DFT results

bare (110) face of tungsten, inhibitor layer of trimethoxy(phenyl)silane (bound by SiPh(OMe)3 → SiC9H13O3* + ½ H2), surface cell area 1.48 nm² by RPBE//r²SCAN+rVV10 (remark: r2SCAN+rVV10 missed its lab check on layers' densities and losses; a molecule has in effect broken) -> saturation coverage (until sites run out or further molecules gain over 2.0 eV less than the first) 1.3 molecules per nm²
amorphous InGaZnO4, O atom (bonded to 3 In and 1 Ga; to 2 In and 1 Ga without the defect; 2.08 Å from the defect) at an O vacancy holding one H (charge +1; as H on metal; the missing O was bonded to 3 In and 1 Ga; nearest metals In at 1.9 Å, In at 2.1 Å, Ga at 2.4 Å, In at 2.4 Å and Ga at 3.3 Å) by LAK on r²SCAN geometries (remark: such values missed their lab check; a learned potential made the glass; includes a lasting rearrangement of the glass) -> quadrupole coupling C_Q of ¹⁷O -0.98 MHz
α-cristobalite SiO2(101) with 4.9 single silanols per nm², band of the bend of OH bonded to Si (2 modes per cell) at the reacting site after the step O-H* + Si(nPr)Cl3 → O-Si(nPr)Cl2* + HCl, 1.6 nm² cell by rev-vdW-DF2 (remark: not checked against measurements; the product may have lower forms; less sure, as it couples to atoms that were held) -> infrared intensity (per cell, field normal to the surface) 64 km/mol
the gas-phase ion-pair formation e⁻ + SnH2Br2 → SnH2Br⁺ + Br⁻ + e⁻ by ωB97M-V//ωB97X-D3(BJ) (remark: not checked against measurements) -> thermochemical threshold energy at 0 K 7.72 eV
surface reaction CH2C_ads → CH2_ads + C_ads over Ru(10-15) by optB88-vdW//rev-vdW-DF2 (remark: the same calculation in rev-vdW-DF2 missed its lab check) -> activation barrier from the adsorbed reactant 1.30 eV
the reactant complex of the gas-phase reaction Si(CH3)3(OCH3) + Si(OH)(CH3)(OSiH3)2 → Si(CH3)(OSiH3)2(OSi(CH3)3) + CH3OH, singlet; second reactant: a molecular model of a silanol beside a methyl; surface modeled: a low-k organosilicate by ωB97X-D3(BJ) -> Si-O distance (bond that the reaction breaks) 1.68 Å, Si-O Mayer bond order (bond that the reaction breaks) 0.96, H-O distance (bond that the reaction breaks) 0.98 Å, H-O Mayer bond order (bond that the reaction breaks) 0.89, Si-O distance (bond that the reaction forms) 3.77 Å, Si-O Mayer bond order (bond that the reaction forms) 0.00
Mo(110)-supported Rh5 cluster, most stable structure located, not reacted with the substrate by r²SCAN+rVV10 (remark: this method missed its lab check) -> binding energy per atom against isolated adatoms (positive if bound) 0.17 eV, energy to detach one atom as an isolated adatom 0.29 eV, energy per atom relative to the bulk metal -0.38 eV, binding energy per atom against free atoms (positive if bound) 6.16 eV, energy to split into adsorbed clusters of 3 and 2 atoms 0.51 eV
outward diffusion of O at the Ru/Si-terminated CsCl-type RuSi(110) surface, 1.4 O/nm², subsurface (≤ 2.15 Å deep) → surface, most stable site of each by rev-vdW-DF2 (remark: not checked against measurements) -> overall barrier (without zero-point energy) 0.10 eV, zero-point correction to the barrier -0.02 eV, rate prefactor (300 °C) 7.2e+12 s⁻¹
surface reaction CH2CC(ads) → CH2C(ads) + C(ads) on Mo/N-terminated β-Mo2N(001) by RPBE//rev-vdW-DF2 (remark: the program warned about an electronic state) -> activation barrier from the adsorbed reactant 1.57 eV
wurtzite Al0.75Sc0.25N with Ga on 8.33% of the cation sites, (0001) film at -3% biaxial strain, one quasi-random Al32Sc12Ga4N48 cell by PBEsol (remark: the same calculation in r2SCAN+rVV10 missed its lab check) -> electromechanical coupling kt² 5.3 %
amorphous multicomponent oxide with In, Ga and Zn cations in a mole ratio of 1:3:6, In atom (bonded to 5 O; 2.68 Å from the defect) at interstitial H (charge +1; as a hydroxyl; nearest metals Zn at 2.5 Å, Zn at 2.5 Å, In at 2.7 Å, Ga at 2.9 Å and Zn at 3.0 Å) by r2SCAN (remark: not checked against measurements; a learned potential made the glass; the structure isn't a minimum in HSE06; without the cell's charged background, about 0.2 eV higher per unit of positive charge; with the core hole its sign may differ) -> initial-state In 1s binding-energy shift (relative to its element's mean in the defect-free film) 0.29 eV, initial-state In 1s binding-energy shift (relative to the same atom without the defect) 0.09 eV
silicon carbide (SiC) [P63mc], single-layer Shockley stacking fault, (4,2) in Zhdanov's notation, in the (0001) plane, 6H polytype, Zhdanov symbol read towards the Si-terminated face, out-of-plane strain of −3% (compressive), enthalpy at that constant stress by PBEsol on r²SCAN geometries (remark: not checked against measurements) -> fault energy 3.2 mJ/m²
gaseous In(C5Me5), name: (pentamethylcyclopentadienyl)indium by ωB97M-V//ωB97X-D3(BJ) -> change in the cation's energy on relaxing from the neutral's geometry -0.43 eV
aqueous-phase ligand substitution step [Pt(OH)6]²⁻ + H⁺ + Cl⁻ ⇄ [PtCl(OH)5]²⁻ + H2O by ωB97M-V/SMD//B3LYP-D4 with no outer waters and a literature proton hydration energy (remark: not checked against measurements, and ωB97M-V/SMD's mean absolute error on binding constants is 8.1 log units) -> log10 of the equilibrium constant at 25 °C 14.3, standard Gibbs energy of reaction at 25 °C -81.8 kJ/mol
C(0001) (graphite), one impact of a neutral 5 eV Ar atom, 60° off-normal incidence, aimed along a line 1.79 Å from one top-layer C atom and 1.37 Å from another, substrate temperature 0 K by r²SCAN molecular dynamics (remark: not checked against measurements; the total energy wasn't well conserved; the error in the total energy is over a tenth of the energy lost; one trajectory, not a mean) -> kinetic energy of the reflected Ar 3.81 eV, share of its energy that the reflected Ar keeps 76.2 %
hydroxylated monoclinic HfO2(-111), with 2.3 terminal OH and 2.3 bridging OH per nm², band of the Hf-O stretch of OH bonded to two Hf (mixed with the skeletal bend at Hf bonded to three Br and three O; one mode per cell) at the reacting site after the step O-H* + HfBr4 → O-HfBr3* + HBr, 1.3 nm² cell by PBEsol (remark: not checked against measurements; the product may have lower forms; less sure, as it couples to atoms that were held) -> infrared intensity (per cell, field normal to the surface) 3.6 km/mol